{"compound": "Sb_Ru substitutional defect in amorphous Ru80P20", "system": "arithmetic mean over sites", "method": "PBEsol on r2SCAN geometries", "remark": "not checked against measurements; a learned potential made the glass; sites were chosen for an easy hop of the host's atom", "binding energy to a neighbouring Ru vacancy (positive if they attract) [eV]": 0.63}
{"compound": "Zn_Ru substitutional defect in amorphous Ru46W28N26", "system": "arithmetic mean over sites", "method": "RPBE on r2SCAN geometries", "remark": "not checked against measurements; a learned potential made the glass; only 2 sites gave a value; sites were chosen for an easy hop of the host's atom", "binding energy to a neighbouring Ru vacancy (positive if they attract) [eV]": 0.32}
{"compound": "Ag_Ru substitutional defect in amorphous Ru50Zr50", "system": "arithmetic mean over sites", "method": "PBEsol on r2SCAN geometries", "remark": "not checked against measurements; a learned potential made the glass; sites were chosen for an easy hop of the host's atom", "binding energy to a neighbouring Ru vacancy (positive if they attract) [eV]": -0.01, "barrier to hop into a neighbouring Ru vacancy [eV]": 0.75}
{"compound": "Ti on Ru's site in amorphous Ru72B28", "system": "mean over sites", "method": "PBEsol on r2SCAN geometries", "remark": "not checked against measurements; a learned potential made the glass; some hops differ from the host atom's; only 1 site gave a value; sites were chosen for an easy hop of the host's atom", "binding energy to a neighbouring Ru vacancy (positive if they attract) [eV]": -0.02}
{"compound": "Sb_Ru substitutional defect in amorphous Ru46W28N26", "system": "arithmetic mean over sites", "method": "PBEsol on r2SCAN geometries", "remark": "not checked against measurements; a learned potential made the glass; only 1 site gave a value; sites were chosen for an easy hop of the host's atom", "binding energy to a neighbouring Ru vacancy (positive if they attract) [eV]": 0.62}